Calculated properties

formula; system; method; remark; result
a free-standing (100) film of 6 cation layers cut from polar orthorhombic (Pca21) Hf0.5Zr0.5O2; polar axis c, Hf and Zr in alternate planes, with 1 HF taken up on each face per 26 Å² cell; r2SCAN+rVV10; "not checked against measurements; sensitive to the arrangement of H; the k-mesh can miss a band edge"; "electron affinity from the bulk CBM at the positive polar surface 3.42 eV; electron affinity χ of the negatively poled surface, referenced to the bulk conduction band minimum 3.64 eV"
a free-standing (100) film of 6 cation layers cut from antipolar orthorhombic (Pbca) ZrO2; indexed on a 10.1 × 5.3 × 5.1 Å cell, with 1 HF taken up on each face per 27 Å² cell; r2SCAN+rVV10; "not checked against measurements; sensitive to the arrangement of H; the k-mesh can miss a band edge"; average bulk-based EA of the two surfaces 3.96 eV
freestanding HfO2 membrane with (100) faces and 6 cation layers, derived from the polar oIII polymorph (Pca2_1); polar axis along c, 1 HCl adsorbed on each surface per 25 Å² cell; HSE06 on r2SCAN+rVV10 geometries; "not checked against measurements; sensitive to the arrangement of H; the k-mesh can miss a band edge"; average bulk-based EA of the two surfaces 3.10 eV
a free-standing (100) film of 6 cation layers cut from brookite (Pbca) TiO2; indexed on a 9.2 × 5.4 × 5.1 Å cell, at +2% biaxial strain, bare; one-shot HSE06 on r2SCAN+rVV10 orbitals and geometries; "not checked against measurements; one-shot gaps come out too wide in this compound; the k-mesh can miss a band edge"; "electron affinity averaged over both surfaces 4.59 eV; calculated bandgap (counting any surface states) 4.2 eV"